First-principles data

crystal & case & theory & remark & result \\
\hline
amorphous InGaZnO4 & Ru on In's site & HSE06 & this method failed its lab check; a learned potential made the glass; often metastable & standard deviation of the (0/-1) charge transition level above the VBM across sites 0.42 eV \\
a-Ga–In–Zn–O (26.4 at.% Ga, 11 at.% In, 3.3 at.% Zn and 59.3 at.% O) & - & r2SCAN+rVV10 & a learned potential made the glass & density d 5.82 g/cm3 \\
a-Ti–Pb–O (30.6 at.% Ti, 4.2 at.% Pb and 65.3 at.% O) & - & r2SCAN+rVV10 & a learned potential made the glass; this method failed its lab check; its conductivities tend to be low & thermal conductivity (Allen-Feldman, 300 K) 1.02 W/mK; thermal diffusivity (300 K) 0.403 mm²/s \\
amorphous Hf53Al19Nb17Zr11 oxide & - & r2SCAN+rVV10 & a learned potential made the glass & volumetric mass density 7.198 g/cm3; modulus of elasticity in tension 133.873 GPa; average cation coordination number 6.095; mean bond length ⟨d⟩ 2.049 Å; energy of formation ΔE$_{f}$ -3.465 eV/atom \\